compound  functional  remark  valence-band offset (bottom layer minus the top layer) [eV]
1L-MoSeS/1L-MoSeTe  r2SCAN+rVV10 with HSE06 band edges  this method failed a lab check: barrier for holes  1.20
1L-Sb2Te3/1L-GaTe  r2SCAN+rVV10 with HSE06 band edges  this method failed a lab check: barrier for holes  -0.500
1L-PtSSe/1L-WS2  r2SCAN+rVV10 with HSE06 band edges  this method failed a lab check: barrier for holes  0.163
1L-CdCl2/1L-ZrNI  r2SCAN+rVV10 with HSE06 band edges  this method failed a lab check: barrier for holes  3.58
1L-In2Se3-tet/1L-MgAl2Se4  r2SCAN+rVV10 with HSE06 band edges  this method failed a lab check: barrier for holes  0.134
1L-MoSeS/1L-PtSeS  r2SCAN+rVV10 with HSE06 band edges  this method failed a lab check: barrier for holes  -0.395
1L-PbFI/1L-GaSe  r2SCAN+rVV10 with HSE06 band edges  this method failed a lab check: barrier for holes  0.664
1L-arsenene/1L-HfNCl  r2SCAN+rVV10 with HSE06 band edges  this method failed a lab check: barrier for holes  -1.83